Simulation summary

Q: What does PBEsol give for Au1 O6 Sc3 (P-1, No. 2)?
A: The polycrystalline transverse sound velocity is 3.494 km s⁻¹ and the Debye temperature from elastic constants is 518.5 K.

Task: estimate the optB88-vdW result for the (100) facet of Ba1 Ge3 Pd1 (I4mm, No. 107) (film 9.1 angstroms in thickness) (remark: doubtful).
Answer: N(E) within ~0.2 eV of E_F 0.402 states/eV per atom

Q: What does PBEsol give for the (100) facet of diyttrium tritelluride (Fddd, No. 70) (film 8.6 angstroms in thickness)?
A: The ionization potential (IP) is 4.92 eV.

Q: What does LDA give for Ag4 Au1 Cu1 N2 Te8 (P-4, No. 81)?
A: The volume per atom is 24.6 A^3/atom.

Q: What does MS-PBEl give for rhodium at the ruthenium position in B2 TiRu (Pm-3m, No. 221) (1 of 16 replaced)?
A: The N(E) within ~0.4 eV of E_F is 0.327 states/eV per atom.

Task: estimate the r²SCAN result for a neutral calcium interstitial in Ca1 Pt1 Ru1 Si2 (I-4m2, No. 119) (25-atom simulation cell, with respect to the elemental phases) (remark: doubtful).
Answer: ΔE_f 5.29 eV

Task: estimate the HSE06 result for the (100) surface of Cu2GeS3 (Imm2) (5.6 Å film) (remark: doubtful: it includes the strain energy of another functional's geometry).
Answer: surface energy γ 0.40 J/m^2

Task: estimate the r²SCAN result for gallium at the germanium position in Ag2 Ge1 Hg1 S1 Se3 (Cm, No. 8) (1 of 4 replaced).
Answer: cell length a 8.194 Å, lattice parameter b 8.294 Å, c-axis length 7.265 Å, mean dopant-site bond length (CN = 4) 2.383 Å and change in cell volume per atom -0.130 %

Q: What does r2SCAN+rVV10 give for In4 La1 Pd1 (Cmcm, No. 63)?
A: The computed VBM–CBM gap is 0.00 eV.

Task: estimate the PET-OMat-S (machine-learned potential) result for a neutral nitrogen interstitial in Ag1 In1 Mg14 (P4/mmm, No. 123) (32-atom simulation cell, with respect to the elemental phases).
Answer: ΔE_f -1.39 eV

Task: estimate the PBEsol result for the (100) facet of C2 Ta1 Zr1 (P4/nmm, No. 129) (film 9.6 angstroms in thickness) (remark: doubtful).
Answer: N(E) within ~0.2 eV of E_F 0.406 states/eV per atom

Q: What does r²SCAN give for a neutral N vacancy (site 2 of 7) in Ga6AlN7 (Cm) (28-atom cell)?
A: The average nearest-neighbor outward relaxation at the defect site is -0.057 Å and the max. displacement of host atoms is 0.086 Å.

Q: What does HSE06 give for the (001) facet of C4 O1 Ti5 (Immm, No. 71) (film 15.2 angstroms in thickness)?
A: The work function is 3.48 eV.

Task: estimate the MS-PBEl result for the (110) facet of S2 Sc3 Te2 (C2/m, No. 12) (film 10.7 angstroms in thickness).
Answer: computed VBM–CBM gap 0.00 eV

Task: estimate the BEEF-vdW result for F5 La1 Mn1 (C2/c, No. 15) (remark: not the ground state).
Answer: largest local spin magnetic moment μ_spin 4.594 μB

Task: estimate the PBEsol result for a neutral arsenic vacancy (next to 1 As, 2 Co and 1 Fe) in As4 Co1 Fe1 (P2/m, No. 10) (24-atom simulation cell, with respect to the elemental phases).
Answer: ΔE_f 2.80 eV

Task: estimate the HISS result for the (001) surface of LaZnGa3 (P21/m) (22.8 Å film) (remark: doubtful: it includes the strain energy of another functional's geometry).
Answer: surface energy γ 0.96 J/m^2

Task: estimate the N12 result for the (11-20) surface of Na2TiTeO6 (R-3) (10.8 Å film) (remark: doubtful: it includes the strain energy of another functional's geometry).
Answer: surface energy γ 0.93 J/m^2

Q: What does HISS give for niobium at the tantalum position in Ni1 Rh1 Ta1 Zn1 (I-4m2, No. 119) (1 of 8 replaced) (remark: doubtful: the average over energy may be far from the value at the Fermi level itself, and can even change the other way)?
A: The N(E) within ~0.4 eV of E_F is 0.222 states/eV per atom.

Q: What does PBEsol give for Ge2 O8 Ta1 Y1 (I-4m2, No. 119)?
A: The static k value is 14.6.

Q: What does r2SCAN+D3(BJ) give for a free-standing 2D crystal of Nb2 S8 Sn1 Ti1 (Cm, No. 8) (1-layer)?
A: The work function is 5.92 eV.

Task: estimate the r²SCAN result for the (110) facet of Au2 Nb3 (I4/mmm, No. 139) (film 9.5 angstroms in thickness).
Answer: surface energy γ 1.80 J/m^2

Q: What does HSE06 give for arsenic at the germanium position in Ge2 Ni1 Pt1 Ti2 (P-4m2, No. 115) (1 of 8 replaced) (remark: doubtful: it includes the strain energy of another functional's geometry)?
A: The substitution energy E_sub is 0.12 eV.

Task: estimate the r²SCAN result for Ge5 Se6 (C2/m, No. 12).
Answer: heat of formation -0.15 eV per atom

Task: estimate the r²SCAN result for Ca1 Hf1 Ir2 Zr1 (I-4m2, No. 119).
Answer: N(E) within ~0.4 eV of E_F 0.612 states/eV per atom and formation energy referenced to the I4/mmm phases of CaHf2Ir2 and CaZr2Ir2 2.215 meV/atom

Experimentally, S1 Se1 Zr1 (P-3m1) has a band gap of 1.46 eV (single crystal, n-type, approximate).
Q: What does DD-RSH-CAM give for a neutral sulfur vacancy (site 2 of 2) in S1 Se1 Zr1 (Pmn21, No. 31) (cell size N_atoms = 24) (remark: doubtful: the moment doesn't fit the electron count, so bands are partly filled on this k-mesh)?
A: The computed maximum bandgap in the neighbourhood of the Fermi energy is 0.427 eV, the computed E_gap (HOMO-LUMO) is 0.000 eV, the net magnetic moment of the simulation cell (spin only) is 1.5 μB and the largest local spin magnetic moment μ_spin is 0.174 μB.

Task: estimate the PBEsol result for the (111) facet of L12 TaRh3 (film 8.9 angstroms in thickness).
Answer: work function 5.04 eV

Q: What does PBEsol give for the (110) facet of Co2 Mg1 Zr3 (P4/mmm, No. 123) (film 6.5 angstroms in thickness) (remark: doubtful)?
A: The N(E) within ~0.2 eV of E_F is 1.053 states/eV per atom.

Q: What does HSE06 give for a neutral helium interstitial in Al2 Cd1 Te4 (P-42m, No. 111) (28-atom simulation cell, with respect to the elemental phases) (remark: doubtful: it includes the strain energy of another functional's geometry)?
A: The ΔE_f is 0.50 eV.

Task: estimate the HSE06 result for lanthanum at the hafnium position in dihafnium sulfide (P63/mmc, No. 194) (1 of 16 replaced).
Answer: N(E) within ~0.4 eV of E_F 0.271 states/eV per atom

Task: estimate the LC-ωPBE result for Al3 As2 Ga1 P1 Sb1 (Amm2, No. 38).
Answer: incompressibility 86 GPa

Q: What does r²SCAN give for a neutral Nb-on-Pd antisite in Ta2Nb5Pd (I4/mmm) (32-atom cell)?
A: The average nearest-neighbor outward relaxation at the defect site is -0.013 Å and the max. displacement of host atoms is 0.013 Å.